Simulation summary

the gas-phase reaction BMe2(NHEt) → BHMe2 + HN=CHMe was studied in ωB97M(2)//PBE0-D3(BJ) (remark: not checked against measurements), where its one-step enthalpic barrier at 298 K equals 231.4 kJ/mol.
Within r²SCAN-D4//PBE0-D3(BJ), the gas-phase reaction AlH2(iPr) → AlH3 + propene (remark: the same calculation in ωB97M-V missed its lab check; the saddle lies below the separated products) is found to have a one-step enthalpic barrier at 298 K of 92.6 kJ/mol.
Within r²SCAN-D4//ωB97X-D3(BJ), the gas-phase ligand-exchange reaction HfF4 + Si2H6 → HfHF3 + SiH3SiH2F (remark: not checked against measurements; the saddle lies below the separated products) is found to have an activation enthalpy at 298 K relative to the separated reactants on the singlet surface of 85.2 kJ/mol.
the gas-phase reaction TiEt4 + HF → TiEt3F + C2H6 was studied in CCSD(T)//ωB97M-V (remark: not checked against measurements; the reactants first form a complex; the barrier from the reactants' complex may be much higher), where its ΔH‡ (298 K), one step, relative to separated reactants equals -11.2 kJ/mol.
Within CCSD(T)//PBE0-D3(BJ), the gas-phase reaction ZnMe(NHEt) → ZnHMe + HN=CHMe (remark: not checked against measurements) is found to have a one-step enthalpic barrier at 298 K of 165.9 kJ/mol.
the gas-phase reaction Al(CH3CH(CH2)CH3)2(acac) → Al(CH3C(O)CHC(CH2)O)(CH3CH(CH2)CH3) + CH3CH(CH3)CH3 (acac: acetylacetonate) was studied in ωB97M(2)//PBE0-D3(BJ) (remark: the same calculation in ωB97M-V missed its lab check on main-group barriers), where its enthalpy barrier at 298 K for one step equals 225.1 kJ/mol.
Within PW6B95-D3(BJ)//ωB97X-D3(BJ), RhCl3 + HI → RhCl2I + HCl (gas-phase protonolysis) (remark: the same calculation in ωB97M-V missed its lab check on activation energies; a ground state's spin is unsure) is found to have an activation enthalpy at 298 K relative to the separated reactants on the singlet surface of -46.6 kJ/mol.
Within PBE0-D3(BJ), the gas-phase reaction Hf(MeCp)2Me(OMe) + H2O → Hf(MeCp)2(OH)(OMe) + CH4 (remark: not checked against measurements; the barrier from the reactants' complex may be much higher) is found to have a ΔH‡ (298 K), one step, relative to separated reactants of 49.4 kJ/mol and a ΔS‡ (298 K, 1 bar), one step, relative to separated reactants of -170 J/(mol K).
Within ωB97M-V//PBE0-D3(BJ), the gas-phase reaction Zr(MeCp)(NMe2)3 → Zr(MeCp)H(NMe2)2 + MeN=CH2 (remark: not checked against measurements; the saddle lies below the separated products) is found to have a one-step enthalpic barrier at 298 K of 174.4 kJ/mol, a one-step Gibbs energy of the transition state relative to the reactants at 298 K and 1 bar of 183 kJ/mol, a one-step Gibbs energy of the transition state relative to the reactants at 500 K and 1 bar of 187 kJ/mol and a one-step Gibbs energy of the transition state relative to the reactants at 700 K and 1 bar of 190 kJ/mol.
Within ωB97M-V//PBE0-D3(BJ), the gas-phase reaction Sc(iPr)3 → ScH(iPr)2 + propene (remark: not checked against measurements; the saddle lies below the separated products) is found to have a one-step enthalpic barrier at 298 K of 68.8 kJ/mol, a one-step Gibbs energy of the transition state relative to the reactants at 298 K and 1 bar of 72 kJ/mol, a one-step Gibbs energy of the transition state relative to the reactants at 500 K and 1 bar of 74 kJ/mol and a one-step Gibbs energy of the transition state relative to the reactants at 700 K and 1 bar of 77 kJ/mol.
the gas-phase reaction HF + Si(NH2)4 → NH3 + SiF(NH2)3 (second reactant: a molecular model of an amino group; surface modeled: silicon nitride) was studied in ωB97M-V//ωB97X-D3(BJ) (remark: not checked against measurements; part of the path wasn't followed, so the barrier may be higher), where its activation enthalpy at 298 K relative to the separated reactants on the singlet surface equals -1.1 kJ/mol.
Within r²SCAN+rVV10//PBE0-D3(BJ), the gas-phase reaction Al(CH3)2Cp → Al(CH3) + cyclo[CH(CH3)CHCHCHCH] (remark: the same calculation in ωB97M-V missed its lab check on main-group barriers) is found to have an enthalpy barrier at 298 K for one step of 296.9 kJ/mol.
the vapor-phase abstraction reaction of Al(CH3)2Cl with hydrogen atoms producing Al(CH2)(CH3)Cl and H2 was studied in PW6B95-D3(BJ)//ωB97X-D3(BJ) (remark: the same calculation in ωB97M-V missed its lab check on activation energies), where its activation enthalpy at 298 K relative to the separated reactants on the doublet surface equals 22.9 kJ/mol.
the gas-phase reaction Ta(NtBu)(NMe2)3 + H2O → Ta(NtBu)(NMe2)2(OH) + HNMe2 was studied in ωB97M-V//PBE0-D3(BJ) (remark: not checked against measurements; the reactants first form a complex; the barrier from the reactants' complex may be much higher), where its ΔH‡ (298 K), one step, relative to separated reactants equals -8.9 kJ/mol, its one-step Gibbs free energy barrier at 298 K and 1 bar relative to the separated reactants equals 37 kJ/mol, its one-step Gibbs free energy barrier at 500 K and 1 bar relative to the separated reactants equals 69 kJ/mol and its one-step Gibbs free energy barrier at 700 K and 1 bar relative to the separated reactants equals 101 kJ/mol.
Within PBE0-D3(BJ)//ωB97X-D3(BJ), SiCl4 + HI → SiCl3I + HCl (gas-phase protonolysis) (remark: the same calculation in ωB97M-V missed its lab check on activation energies) is found to have an activation enthalpy at 298 K relative to the separated reactants on the singlet surface of 158.0 kJ/mol.
Within PBE0-D3(BJ)//ωB97X-D3(BJ), the gas-phase reaction HfCpCl3 + SiH3OH → Hf(OSiH3)CpCl2 + HCl (second reactant: a molecular model of a lone silanol, in its smallest model; surface modeled: silica) (remark: not checked against measurements) is found to have an activation enthalpy at 298 K relative to the separated reactants on the singlet surface of 5.4 kJ/mol.
the gas-phase reaction W(O)HF3 → WOF2 + HF was studied in r²SCAN-D4//PBE0-D3(BJ) (remark: not checked against measurements), where its one-step enthalpic barrier at 298 K equals 229.1 kJ/mol.
the gas-phase oxidative addition MoCp2 + NH3 → MoH(NH2)Cp2 was studied in ωB97M-V//ωB97X-D3(BJ) (remark: this method missed its lab check on activation energies), where its enthalpic barrier at 298 K from infinitely separated reactants along the triplet reaction path equals 155.2 kJ/mol.
Within PBE0-D3(BJ), the gas-phase reaction TaCl4(OMe) → TaHCl4 + HCHO (remark: not checked against measurements; the saddle lies below the separated products) is found to have a one-step enthalpic barrier at 298 K of 224.9 kJ/mol and a one-step activation entropy at 298 K and 1 bar of -6 J/(mol K).
Within ωB97M-V//ωB97X-D3(BJ), the gas-phase oxidative addition Mo(CH2CHCH2)Cp(CO) + SiH2Cl2 → Mo(CH2CHCH2)(SiH2Cl)CpCl(CO) (remark: this method missed its lab check on activation energies; part of the path wasn't followed, so the barrier may be higher) is found to have an activation enthalpy at 298 K relative to the separated reactants on the singlet surface of -26.2 kJ/mol.
the gas-phase reaction Ti(NiPr2)(OMe)3 → TiH(OMe)3 + iPrN=CMe2 was studied in r²SCAN-D4//PBE0-D3(BJ) (remark: not checked against measurements; the saddle lies below the separated products), where its one-step enthalpic barrier at 298 K equals 167.6 kJ/mol.
Within ωB97M-V, the gas-phase reaction AlEt2Cl + H2O → AlEt2(OH) + HCl (remark: not checked against measurements; the saddle lies below the separated products; the reactants first form a complex; the barrier from the reactants' complex may be much higher) is found to have a ΔH‡ (298 K), one step, relative to separated reactants of -1.7 kJ/mol, a one-step Gibbs free energy barrier at 298 K and 1 bar relative to the separated reactants of 42 kJ/mol, a one-step Gibbs free energy barrier at 500 K and 1 bar relative to the separated reactants of 73 kJ/mol, a one-step Gibbs free energy barrier at 700 K and 1 bar relative to the separated reactants of 103 kJ/mol and a ΔS‡ (298 K, 1 bar), one step, relative to separated reactants of -148 J/(mol K).
Within CCSD(T)//ωB97X-D3(BJ), the gas-phase ligand-exchange reaction AlF3 + Si2H6 → AlHF2 + SiH3SiH2F (remark: not checked against measurements; the saddle lies below the separated products) is found to have an activation enthalpy at 298 K relative to the separated reactants on the singlet surface of 40.3 kJ/mol.
the gas-phase reaction PH2(OEt) → PH2(OH) + C2H4 was studied in r²SCAN-D4//PBE0-D3(BJ) (remark: not checked against measurements), where its one-step enthalpic barrier at 298 K equals 232.8 kJ/mol.
Within r²SCAN-D4//ωB97X-D3(BJ), the gas-phase reaction Al(CH3CH(CH3)O)(CH3)2 + SiH3OSiOSiH3 → Al(Si(CH3)(OSiH3)2)(CH3CH(CH3)O)(CH3) (second reactant: a molecular model of a twofold Si, which is a silylene; surface modeled: silica) (remark: not checked against measurements) is found to have an activation enthalpy at 298 K relative to the separated reactants on the singlet surface of -52.5 kJ/mol.
Within CCSD(T)//ωB97X-D3(BJ), the gas-phase protolysis NbBr5 + HI → NbBr4I + HBr (remark: the same calculation in ωB97M-V missed its lab check on activation energies; its basis overbinds saddles with such heavy atoms, so the barrier is probably too low) is found to have an activation enthalpy at 298 K relative to the separated reactants on the singlet surface of 14.9 kJ/mol.
Within PBE0-D3(BJ)//ωB97X-D3(BJ), the gas-phase ligand-exchange reaction HfCl4 + SiH2I2 → HfCl3I + SiH2ClI (remark: not checked against measurements) is found to have an activation enthalpy at 298 K relative to the separated reactants on the singlet surface of 70.2 kJ/mol.
Within ωB97M-V//ωB97X-D3(BJ), the vapor-phase abstraction reaction of VCl4 with hydrogen atoms producing VCl3 and HCl (remark: this method missed its lab check on activation energies) is found to have an enthalpic barrier at 298 K from infinitely separated reactants along the triplet reaction path of 14.1 kJ/mol.
Within PBE0-D3(BJ), the gas-phase reaction Sb(OMe)3 + H2O → Sb(OH)(OMe)2 + MeOH (remark: not checked against measurements; the barrier from the reactants' complex may be much higher) is found to have a ΔH‡ (298 K), one step, relative to separated reactants of 29.3 kJ/mol and a ΔS‡ (298 K, 1 bar), one step, relative to separated reactants of -162 J/(mol K).
SiH2I2 + CH3OH → SiHI2OCH3 + H2 (gas-phase protonolysis) was studied in PBE0-D3(BJ)//ωB97X-D3(BJ) (remark: the same calculation in ωB97M-V missed its lab check on activation energies), where its activation enthalpy at 298 K relative to the separated reactants on the singlet surface equals 104.6 kJ/mol.
Within r²SCAN-D4//ωB97X-D3(BJ), MoF6 + SiH3N(CH3)2 → Mo(N(CH3)2)F5 + SiH3F (ligand exchange, gas phase) (remark: not checked against measurements) is found to have an activation enthalpy at 298 K relative to the separated reactants on the singlet surface of -5.6 kJ/mol.
the gas-phase reaction Hf(CH3)2Cp2 → Hf(CH2)Cp2 + CH4 was studied in r²SCAN+rVV10//PBE0-D3(BJ) (remark: the same calculation in ωB97M-V missed its lab check on main-group barriers; the saddle lies below the separated products), where its enthalpy barrier at 298 K for one step equals 162.2 kJ/mol.